Q: What does LDA against the same mixture relaxed again give for MoRe2Os5C2 [P-6m2, hexagonal] (compare: mixture)?
A: The energy above the competing phase assemblage in the local-density approximation is 52 meV per atom.

Task: estimate the LDA against the same mixture relaxed again result for Cu3CdAs4 [I-42m, tetragonal] (compare: mixture).
Answer: energy above the competing phase assemblage in the local-density approximation 290 meV per atom

Q: What does LDA against the same mixture relaxed again give for BeCrO3 [Pmn21, orthorhombic] (compare: mixture)?
A: The energy above the competing phase assemblage in the local-density approximation is 32 meV per atom.

Q: What does LDA against the same mixture relaxed again give for Th2TcCo3 [C2/m, monoclinic] (compare: mixture)?
A: The energy above the competing phase assemblage in the local-density approximation is 41 meV per atom.

Task: estimate the LDA against the same mixture relaxed again result for Ti5B8N [R-3m] (compare: mixture).
Answer: energy above the competing phase assemblage in the local-density approximation 30 meV per atom

Task: estimate the LDA against the same mixture relaxed again result for Sc6Co8Ir8Si7 [Fm-3m, cubic] (compare: mixture).
Answer: energy above the competing phase assemblage in the local-density approximation 9 meV per atom

Q: What does LDA against the same mixture relaxed again give for Ca2YSe [P4/nmm, tetragonal] (compare: mixture)?
A: The energy above the competing phase assemblage in the local-density approximation is 116 meV per atom.

Task: estimate the LDA against the same mixture relaxed again result for NbMo2N3 [Pmn21, orthorhombic] (compare: mixture).
Answer: energy above the competing phase assemblage in the local-density approximation 10 meV per atom